Calculated properties

N2H4* → 2 NH2* on F-precovered Ir(111) (7.8 F/nm²), 1.03 nm² cell; harmonic transition-state theory on optB88-vdW//rev-vdW-DF2 (remark: the same calculation in rev-vdW-DF2 missed its lab check on clean surfaces' barriers; any barrier to entering the layer is left out); log₁₀ of the reaction probability per gas-surface collision at 300 °C, without blocking by the layer: 0.0
Al(CH3)3* dissociation into Al(CH3)2* and CH3* on Br-precovered Mo(321) (6.3 Br/nm²), 1.11 nm² cell; harmonic transition-state theory on r2SCAN+rVV10//rev-vdW-DF2 (remark: the same calculation in rev-vdW-DF2 missed its lab check on clean surfaces' barriers; may be too fast, as any rise to the separated fragments isn't counted); log₁₀ of the reaction probability per gas-surface collision at 300 °C, without blocking by the layer: -0.8
reaction Ru(C2H5)Cp(CO)2* → Ru(C2H5)(CO)2* + (Cp)* on Ru(10-15) precovered with 8.9 CO per nm², 1.69 nm² cell; harmonic transition-state theory on optB88-vdW//rev-vdW-DF2 (remark: the same calculation in rev-vdW-DF2 missed its lab check on clean surfaces' barriers; the barrier may be far too high, as the path may not begin at the reactant's lowest pose; any barrier to entering the layer is left out; DFT didn't follow the whole path; may be too fast, as any rise to the separated fragments isn't counted); log₁₀ of the reaction probability per gas-surface collision at 300 °C, without blocking by the layer: -1.7
Rh(Me-amd)(CO)2* -> Rh(CH3NC(CH3)NCH2)(CO)2* + H* on Rh(111) with 10.2×10¹⁴ Si cm⁻² preadsorbed, 1.57 nm² cell, Me-amd: N,N'-dimethylacetamidinate; harmonic transition-state theory on RPBE//rev-vdW-DF2 (remark: may be too fast, as any rise to the separated fragments isn't counted); log₁₀ of the surface reaction probability per collision from the gas phase at 300 °C: -4.0
cleavage of AlI3* into AlI2* and I* on the (110) face of Al/Ni-terminated NiAl predosed with 1.2 iPr-amd per square nanometre, 1.64 nm² cell, iPr-amd: N,N'-diisopropylacetamidinate; harmonic transition-state theory on rev-vdW-DF2 (remark: this method missed its lab check on clean surfaces' barriers; no saddle was found on the path; may be too fast, as any rise to the separated fragments isn't counted); log₁₀ of the reaction probability per gas-surface collision at 300 °C, without blocking by the layer: 0.0
the reaction MoF6* → MoF5* + F* on Si-terminated Mo3Si(110) precovered with 14.8 F per nm², 1.35 nm² cell; harmonic transition-state theory on optB88-vdW//rev-vdW-DF2 (remark: the same calculation in rev-vdW-DF2 missed its lab check on clean surfaces' barriers; the layer has a lower arrangement that the search missed; the saddle has no imaginary mode on a rigid slab; the surface itself rearranges; the layer rearranges into a higher form than its reference, and a lower one may exist; may include a further rebuilding of the surface; any barrier to entering the layer is left out); log₁₀ of the reaction probability per gas-surface collision at 300 °C, without blocking by the layer: -0.9
reaction Ti(CH3)2Cp2* → Ti(CH3)Cp2* + CH3* on Si-terminated C54-TiSi2(111) precovered with 5.5 I per nm², 1.82 nm² cell; harmonic transition-state theory on RPBE//rev-vdW-DF2 (remark: any barrier to entering the layer is left out; no saddle, and the path may rise further; may be too fast, as any rise to the separated fragments isn't counted); log₁₀ of the reaction probability per gas-surface collision at 300 °C, without blocking by the layer: -15.7
decomposition of Ta(CH3)3Cl2* to Ta(CH2)(CH3)2Cl2* + H* over silicon-terminated TaSi2(10-12) with preadsorbed iodine (6.5 atoms/nm²), 1.53 nm² cell; harmonic transition-state theory on optB88-vdW//rev-vdW-DF2 (remark: the same calculation in rev-vdW-DF2 missed its lab check on clean surfaces' barriers; the surface itself rearranges; the layer rearranges into a higher form than its reference, and a lower one may exist; the search may have missed a lower arrangement of the layer; may be too fast, as any rise to the separated fragments isn't counted); log₁₀ of the reaction probability per gas-surface collision at 300 °C, without blocking by the layer: -21.5
NbF5* → NbF4* + F* over Si-terminated NbSi2(10-12) in the presence of 6.5 CH3 per nm², 1.53 nm² cell; harmonic transition-state theory on optB88-vdW//rev-vdW-DF2 (remark: the same calculation in rev-vdW-DF2 missed its lab check on clean surfaces' barriers; the surface itself rearranges; the layer rearranges into a higher form than its reference, and a lower one may exist; may include a further rebuilding of the surface; only an estimate, as no saddle converged; may be too fast, as any rise to the separated fragments isn't counted); log₁₀ of the reaction probability per gas-surface collision at 300 °C, without blocking by the layer: -9.4
dissociation of adsorbed Al(CH3)2Cl into adsorbed Al(CH3)Cl and CH3 on the Al/Rh-terminated RhAl(110) surface already bearing 7.9 CH3 per nm², 1.01 nm² cell; harmonic transition-state theory on RPBE//rev-vdW-DF2 (remark: may be too fast, as any rise to the separated fragments isn't counted); log₁₀ of the reaction probability per gas-surface collision at 300 °C, without blocking by the layer: -42.8
elementary step Co(CO)3(NO)* → Co(CO)2(NO)* + CO* over the Si termination of CoSi2(111) in the presence of preadsorbed cobalt (5.4 atoms/nm²), 1.12 nm² cell; harmonic transition-state theory on RPBE//rev-vdW-DF2 (remark: no saddle was found on the path; may be too fast, as any rise to the separated fragments isn't counted); log₁₀ of the surface reaction probability per collision from the gas phase at 300 °C: 0.0
reaction Al(CH3CH(CH2)CH3)3* → Al(CH3CH(CH2)CH3)2* + CH3CH(CH2)CH3* on Al/Sc-terminated Al3Sc(111) precovered with 15.3 Al per nm², 2.03 nm² cell; harmonic transition-state theory on RPBE//rev-vdW-DF2 (remark: the surface itself rearranges; the layer rearranges into a higher form than its reference, and a lower one may exist; no saddle, as the path falls straight to the products; may be too fast, as any rise to the separated fragments isn't counted); log₁₀ of the surface reaction probability per collision from the gas phase at 300 °C: -9.6
reaction Al(CH3CH(CH2)CH3)3* → Al(CH3CH(CH2)CH3)2* + CH3CH(CH2)CH3* on Al-terminated θ-CuAl2(001) precovered with 1.6 acac per nm², 1.83 nm² cell, acac: acetylacetonate; harmonic transition-state theory on rev-vdW-DF2 (remark: this method missed its lab check on clean surfaces' barriers; any barrier to entering the layer is left out; only an estimate, as no saddle converged; may be too fast, as any rise to the separated fragments isn't counted); log₁₀ of the reaction probability per gas-surface collision at 300 °C, without blocking by the layer: -3.0
H elimination from adsorbed SiH3N(CH3)2 to adsorbed SiH2N(CH3)2 on Si-terminated RhSi(011) (MnP-type, lattice axes b < a < c) carrying 7.6 Cl/nm², 1.58 nm² cell; harmonic transition-state theory on RPBE//rev-vdW-DF2 (remark: the layer rearranges into a higher form than its reference, and a lower one may exist; may be too fast, as any rise to the separated fragments isn't counted); log₁₀ of the reaction probability per gas-surface collision at 300 °C, without blocking by the layer: -18.3
reaction NiCp(NO)* → Ni(cyclo[CCHCHCHCH])(NO)* + H* on Si-terminated NiSi2(111) precovered with 7.8 Cl per nm², 1.15 nm² cell; harmonic transition-state theory on RPBE//rev-vdW-DF2 (remark: the surface itself rearranges; the layer rearranges into a higher form than its reference, and a lower one may exist; any barrier to entering the layer is left out; may be too fast, as any rise to the separated fragments isn't counted); log₁₀ of the reaction probability per gas-surface collision at 300 °C, without blocking by the layer: -37.1
the reaction SiH3CH3* → SiH2CH3* + H* on Co/Si-terminated CoSi(100) precovered with 3.4 CH2CHCH2 per nm², 1.17 nm² cell; harmonic transition-state theory on optB88-vdW//rev-vdW-DF2 (remark: the same calculation in rev-vdW-DF2 missed its lab check on clean surfaces' barriers; the barrier may be too high, as the path starts above the reactants' lowest state; the layer rearranges into a higher form than its reference, and a lower one may exist); log₁₀ of the reaction probability per gas-surface collision at 300 °C, without blocking by the layer: -1.6
reaction SiH4* → SiH3* + H* on Si-terminated IrSi(011) (axes b < a < c) precovered with 2.5 CH2CHCH2 per nm², 1.57 nm² cell; harmonic transition-state theory on r2SCAN+rVV10//rev-vdW-DF2 (remark: the same calculation in rev-vdW-DF2 missed its lab check on clean surfaces' barriers; any barrier to entering the layer is left out); log₁₀ of the reaction probability per gas-surface collision at 300 °C, without blocking by the layer: -1.0
dissociation of adsorbed NH3 into adsorbed NH2 and H on Al/Co-terminated CoAl(110) with 3.3 preadsorbed I atoms per nm², 0.91 nm² cell; harmonic transition-state theory on rev-vdW-DF2 (remark: this method missed its lab check on clean surfaces' barriers; any barrier to entering the layer is left out); log₁₀ of the reaction probability per gas-surface collision at 300 °C, without blocking by the layer: -1.4
elementary step SiI2* → SiI* + I* on Si-terminated MoSi2(10-11) (hexagonal phase); harmonic transition-state theory on optB88-vdW//rev-vdW-DF2 (remark: the same calculation in rev-vdW-DF2 missed its lab check on barriers); log₁₀ of the surface reaction probability per collision from the gas phase at 300 °C: 0.0
reaction Pt(CH3)3(Cp)* → Pt(CH2)(CH3)2(Cp)* + H* on Si-terminated PtSi(011) (axes b < a < c) precovered with 17.7 Pt per nm², 1.58 nm² cell; harmonic transition-state theory on optB88-vdW//rev-vdW-DF2 (remark: the same calculation in rev-vdW-DF2 missed its lab check on clean surfaces' barriers; the barrier may be far too high, as the path may not begin at the reactant's lowest pose; may be too fast, as any rise to the separated fragments isn't counted); log₁₀ of the surface reaction probability per collision from the gas phase at 300 °C: 0.0
the reaction NiCp2* → Ni(Cp)* + (Cp)* on Ni/Si-terminated NiSi(111) precovered with 3.9 I per nm², 1.54 nm² cell; harmonic transition-state theory on optB88-vdW//rev-vdW-DF2 (remark: the same calculation in rev-vdW-DF2 missed its lab check on clean surfaces' barriers; the layer rearranges into a higher form than its reference, and a lower one may exist; any barrier to entering the layer is left out; DFT didn't follow the whole path; may be too fast, as any rise to the separated fragments isn't counted); log₁₀ of the reaction probability per gas-surface collision at 300 °C, without blocking by the layer: -3.6
dissociation of adsorbed HCl into adsorbed Cl and H on Al-terminated Al3Ta(110) precovered with 8.6 Cl per nm², 1.4 nm² cell; harmonic transition-state theory on rev-vdW-DF2 (remark: this method missed its lab check on clean surfaces' barriers; the layer has a lower arrangement that the search missed; the surface itself rearranges; may include a further rebuilding of the surface); log₁₀ of the reaction probability per gas-surface collision at 300 °C, without blocking by the layer: -6.0